Calculations on one Ar atom in amorphous SiO2 of ordinary density, built by bond switching (at one cell's lowest site, centred 3.2 Å from the nearest atom of the undisturbed glass, closest contact Ar to O 3.22 Å, at rest) with r²SCAN+rVV10 (remark: the glass is a bond-switching model) yield a highest harmonic eigenfrequency of the guest with the glass immobilised of 80 cm^-1 and a 2nd highest harmonic frequency of the guest (host atoms fixed) of 40 cm^-1.

Calculations on one NH3 molecule in methylated silica glass (SiCOH) with equal numbers of methyl groups and Si atoms (simulation cell Si22C22O33H66) (at one cell's bottleneck, centred 1.61 Å from the nearest atom of the undisturbed glass, closest contact H to H 1.97 Å, at the transition state) with r²SCAN+rVV10 (remark: the glass is a bond-switching model; one of the path's saddles is unconfirmed, so the barrier may be too low; a lower path may be missing; the top is approximate, as no saddle converged) yield a 7th highest guest harmonic frequency in the frozen-host approximation of 330 cm^-1, a 8th highest guest harmonic frequency in the frozen-host approximation of 280 cm^-1, a 9th highest guest harmonic frequency in the frozen-host approximation of 240 cm^-1, a 10th highest guest harmonic frequency in the frozen-host approximation of 190 cm^-1 and a 11th highest guest harmonic frequency in the frozen-host approximation of 130 cm^-1.

With r²SCAN+rVV10, we obtain for one CO2 molecule in organosilica glass (SiCOH) with Si:CH3 = 3:2 (model composition Si27C18O45H54) (at one cell's bottleneck, centred 1.99 Å from the nearest atom of the undisturbed glass, closest contact O to H 2.29 Å, at the transition state) (remark: the glass is a bond-switching model; one of the path's saddles is unconfirmed, so the barrier may be too low; a lower path may be missing) a 7th highest guest harmonic frequency in the frozen-host approximation of 100 cm^-1 and a 8th highest guest harmonic frequency in the frozen-host approximation of 60 cm^-1.

Calculations on one NO molecule in organosilicate glass (SiCOH) with 25% of the bridging O atoms replaced by CH2 (Si32C16O48H32 supercell) (at one cell's bottleneck, in a ring of 7 Si and 7 O atoms, centred 2.4 Å from the nearest atom of the undisturbed glass, closest contact N to O 2.57 Å, at the transition state) with r²SCAN+rVV10 (remark: the glass is a bond-switching model; the search can miss sites where the gas takes an electron or reacts) yield a highest harmonic eigenfrequency of the guest with the glass immobilised of 1990 cm^-1, a 2nd highest harmonic frequency of the guest (host atoms fixed) of 220 cm^-1, a 3rd highest guest harmonic frequency in the frozen-host approximation of 190 cm^-1, a 4th highest guest harmonic frequency in the frozen-host approximation of 170 cm^-1 and a 5th highest guest harmonic frequency in the frozen-host approximation of 90 cm^-1.

Calculations on one N2 molecule in amorphous phase of Si4O5N2 (at one cell's lowest site, centred 3.06 Å from the nearest atom of the undisturbed glass, closest contact N to O 2.93 Å, at rest) with r²SCAN+rVV10 (remark: a learned potential made the glass) yield a highest harmonic eigenfrequency of the guest with the glass immobilised of 2500 cm^-1, a 2nd highest harmonic frequency of the guest (host atoms fixed) of 130 cm^-1, a 3rd highest guest harmonic frequency in the frozen-host approximation of 110 cm^-1, a 4th highest guest harmonic frequency in the frozen-host approximation of 100 cm^-1, a 5th highest guest harmonic frequency in the frozen-host approximation of 80 cm^-1 and a 6th highest guest harmonic frequency in the frozen-host approximation of 70 cm^-1.

With r²SCAN+rVV10, we obtain for one CH4 molecule in borophosphosilicate glass (Si28B6P4O75, B:P:Si = 3:2:14) (at one cell's bottleneck, in a ring of 5 Si, 1 B, 1 P and 7 O atoms, centred 1.93 Å from the nearest atom of the undisturbed glass, closest contact H to O 2.10 Å, at the transition state) (remark: the glass is a bond-switching model) a 13th highest guest harmonic frequency in the frozen-host approximation of 290 cm^-1 and a 14th highest guest harmonic frequency in the frozen-host approximation of 200 cm^-1.

Calculations on one He atom in amorphous phase of ZrO2 (at one cell's bottleneck, in a ring of 4 Zr and 4 O atoms, centred 1.55 Å from the nearest atom of the undisturbed glass, closest contact He to O 2.03 Å, at the transition state) with r²SCAN+rVV10 (remark: a learned potential made the glass; bonds of the glass change) yield a highest harmonic eigenfrequency of the guest with the glass immobilised of 800 cm^-1 and a 2nd highest harmonic frequency of the guest (host atoms fixed) of 380 cm^-1.

With r²SCAN+rVV10, we obtain for one CH4 molecule in a-SiCN:H with 39 at.% H (modeled as Si36N22C28H54) (at one cell's lowest site, centred 2.66 Å from the nearest atom of the undisturbed glass, closest contact H to H 2.36 Å, at rest) (remark: the glass is a bond-switching model) a highest harmonic eigenfrequency of the guest with the glass immobilised of 3140 cm^-1, a 2nd highest harmonic frequency of the guest (host atoms fixed) of 3130 cm^-1, a 3rd highest guest harmonic frequency in the frozen-host approximation of 3120 cm^-1, a 4th highest guest harmonic frequency in the frozen-host approximation of 3000 cm^-1, a 5th highest guest harmonic frequency in the frozen-host approximation of 1540 cm^-1 and a 6th highest guest harmonic frequency in the frozen-host approximation of 1530 cm^-1.

With r²SCAN+rVV10, we obtain for one CO2 molecule in hydrogenated amorphous carbon (a-C:H) with 36% H (modelled as C96H54) (at one cell's bottleneck, centred 1.74 Å from the nearest atom of the undisturbed glass, closest contact C to H 1.78 Å, at the transition state) (remark: the glass is a bond-switching model; for the intact gas, which may also react with the glass) a 7th highest guest harmonic frequency in the frozen-host approximation of 240 cm^-1 and a 8th highest guest harmonic frequency in the frozen-host approximation of 190 cm^-1.

Calculations on one CO2 molecule in hydrogenated amorphous silicon carbide (SiC:H) with 42% H (modelled as Si40C44H60) (at one cell's lowest site, centred 2.15 Å from the nearest atom of the undisturbed glass, closest contact O to H 2.11 Å, at rest) with r²SCAN+rVV10 (remark: the glass is a bond-switching model; for the intact gas, which may also react with the glass) yield a 7th highest guest harmonic frequency in the frozen-host approximation of 150 cm^-1, a 8th highest guest harmonic frequency in the frozen-host approximation of 120 cm^-1 and a 9th highest guest harmonic frequency in the frozen-host approximation of 100 cm^-1.

Calculations on one CH4 molecule in amorphous SiBCN containing 8 atomic percent hydrogen (modeled as Si28B24N54C8H10) (at one cell's lowest site, centred 3.09 Å from the nearest atom of the undisturbed glass, closest contact H to H 2.58 Å, at rest) with r²SCAN+rVV10 (remark: the glass is a bond-switching model; for the intact gas, which may also react with the glass) yield a 7th highest guest harmonic frequency in the frozen-host approximation of 1310 cm^-1, a 8th highest guest harmonic frequency in the frozen-host approximation of 1310 cm^-1, a 9th highest guest harmonic frequency in the frozen-host approximation of 1300 cm^-1, a 10th highest guest harmonic frequency in the frozen-host approximation of 150 cm^-1, a 11th highest guest harmonic frequency in the frozen-host approximation of 130 cm^-1 and a 12th highest guest harmonic frequency in the frozen-host approximation of 120 cm^-1.

With r²SCAN+rVV10, we obtain for one He atom in amorphous SiOCN containing 11 atomic percent hydrogen (modeled as Si40O40N18C10H14) (at one cell's lowest site, centred 2.85 Å from the nearest atom of the undisturbed glass, closest contact He to H 2.84 Å, at rest) (remark: the glass is a bond-switching model) a highest harmonic eigenfrequency of the guest with the glass immobilised of 80 cm^-1.